| Compound | Symmetry | System | Theory | Zinc-67 nuclear quadrupole coupling constant (NQCC) [MHz] | Asymmetry parameter of the electric-field-gradient (EFG) tensor | Atomic spin population (Voronoi partitioning) [electrons] | l = 0 projected spin population in the atom's PAW sphere [electrons] | p-orbital spin population in the atom's PAW sphere [electrons] | d-projected spin magnetization within the atom's PAW sphere [electrons] |
|---|---|---|---|---|---|---|---|---|---|
| wurtzite ZnO | P63mc | Ag on Zn's site, charge +1, spin 1, about Cs symmetry, nucleus: Zn with 4 O at 1.95 to 2.03 Å, 3.24 Å from the atom with the most spin | HSE | 15.1 | 0.18 | 0.003 | -0.003 | -0.002 | 0.008 |